Calculated properties

r2SCAN run on Ca4 N3 Zr1 (space group P2₁/m, monoclinic), anion: N finished: hydrolysis energy (forming NH₃) = -4.56 eV per H₂O
r2SCAN run on Ca2 Co1 Mn1 N2 (space group P4₂/mnm, tetragonal) finished: D_calc = 3.99 g/cm3, energy above the convex hull of competing phases = 96 meV/atom, cohesive energy Ec = 4.35 eV/atom, total density of states (TDOS) at EF = 0.25 per eV per atom
r2SCAN+rVV10, from the optical spectrum run on Bi4 Li3 Mg1 Sn4 Y4 (space group P-42m, tetragonal) finished: free-carrier plasma frequency ωp = 3.93 eV
r2SCAN run on Ba3 In1 O12 Ta4 (space group Im-3m, cubic) finished: net magnetic moment μ = 0.00 μB/atom